Formula & System & Theory & Remark & E$_{FS}$ relative to neutral DB + H$_2$O(g) [eV] \\
\hline
near-interface Si dangling-bond defect backed by one N and two C at nitrided SiO$_2$ on 4H-SiC(11-20) & 0.6 Å into the 4H-SiC from interface 1, total charge 0, reaction: Si• + H2O → Si-OH + H & r2SCAN & one path at one site in one model; an end point may not be fully relaxed; the path dips below its end; not checked against measurements & 0.01 \\
undercoordinated Si atom (two bonds to O, one to Si, one dangling) near the boundary between SiO$_2$ and the (110) surface of Si$_{0.75}$Ge$_{0.25}$ strained to a Si substrate & 1.4 Å into the amorphous SiO2 from interface 1, total charge 0, reaction: Si• + H2O → Si-OH + H & RPBE & one path at one site in one model; the released atom ends up bonded, not free; an end point may not be fully relaxed; not checked against measurements & -0.18 \\
•Si≡C3 defect near the Al$_2$O$_3$/4H-SiC(0001) interface & 0.8 Å into the 4H-SiC from interface 1, the Si face, (0001), of 4H-SiC against Al2O3, total charge 0, reaction: Si• + H2O → Si-OH + H & HISS & one path at one site in one model; an end point may not be fully relaxed; the path dips below its end; not checked against measurements & -0.47 \\
a Si dangling bond (backed by three O) near the interface of SiO2 on Si0.5Ge0.5(001) strained to Si & 3.6 Å into the amorphous SiO2 from interface 2, total charge 0, reaction: Si• + H2O → Si-OH + H & LC-ωPBE & one path at one site in one model; an end point may not be fully relaxed; the path dips below its end; not checked against measurements & -0.53 \\